Simulation summary

bare cubic TaN(100), distorted, Si atom (in C3H10NSi; bonded to N and 3 C) of reacted SiMe3(NHSiMe3) (split into C3H10NSi (on Ta) and C3H9Si (on Ta)), coverage 0.65 per nm² / PBEsol ΔSCF on r²SCAN+rVV10 geometries (remark: its lab check passed, but had no case like this; the thin slab distorts; the surface is metastable, as it has a lower form; the slab is probably too thin, so it may be 0.4 eV off; other products may be lower) / binding energy E_b of the silicon 2p3/2 level with respect to the Fermi energy after calibration to one experimental line: 100.99 eV
gaseous 1,3,5-C6H3F3, name: 1,3,5-trifluorobenzene / ωB97M-V//ωB97X-D3(BJ) (remark: the ion is at best metastable) / C 2p character of the added electron's orbital in the geometry-optimised anion: 79 % / C 2s character of the added electron's orbital in the geometry-optimised anion: 7 % / F 2p character of the added electron's orbital in the geometry-optimised anion: 6 % / added-electron orbital character not attributable to occupied free-atom shells (geometry-optimized anion): 7 % / RMS radius of the excess-electron orbital in the relaxed anion: 2.1 Å